Computed values

According to r2SCAN+rVV10, SiH<sub>2</sub>Cl<sub>2</sub>* on β-Ga<sub>2</sub>O<sub>3</sub>(010) fluorinated with 2.9 on-top and 8.7 bridging F per nm² (adsorbed as the whole molecule, 0.73 per square nanometre) (remark: the surface is metastable, as it has a lower form; at best metastable, as a reacted form is lower in r2SCAN+rVV10) has a shortest Cl-Ga bond length between adsorbate and surface of 2.46 angstrom, a shortest Si-F bond length between adsorbate and surface of 1.83 angstrom, a largest adsorption-induced change in Si-Cl bond length of 0.142 angstrom and a largest adsorption-induced change in Si-H bond length of 0.008 angstrom.
At the r2SCAN level, the bcc W(110) / Al-terminated θ-CuAl2(110) junction (bottom-to-top order, 11:4 surface-cell match, maximum strain 2.3%, 13° twist between close-packed rows of successive crystals) (remark: an idealized interface; a lower structure may exist) shows a lower tungsten net Bader charge per unit area of -5.5 e/nm² and an upper-CuAl<sub>2</sub> net Bader charge per unit area of 5.5 e/nm².
At the r2SCAN+rVV10 level, the band of the rock of NH2 bonded to Al (mixed with the wag of NH2 bonded to Al; bend of NH bonded to Al and Hf; the lower in wavenumber of 2 such; one mode per cell) at the reacting site after the step N-H* + Hf(NMe2)4 → N-Hf(NMe2)3* + HNMe2 on AlN(10-10) slab with a single H adsorbed on every top-layer N and a single NH<sub>2</sub> on every top-layer Al (cell area 0.9 nm²) (remark: noisy force constants; the product may have lower forms; less sure, as it couples to atoms that were held) shows a band composition (share of the assigned motion) of 48 %.
According to r2SCAN, substitutional Cl on the O site in amorphous In-Zn-O (In:Zn = 2:1) (at an O position whose bonds to In were 2.10, 2.18, 2.26 and 2.26 Å long before the defect was created) (remark: a learned potential made the glass; not checked against measurements; one site in one model; the ion has left its site, so it's more like an interstitial near a neutral vacancy; in a larger cell the conduction band may take its electrons) has an E<sub>CBM</sub> - E(−/+) of -1.10 eV.